* trigonal ordered In0.5Al0.5N (space group #156), +1% axial strain in the [0001] direction: DFT (PBEsol) lowest optical phonon frequency at Γ (imaginary shown as negative) 142.1 cm^-1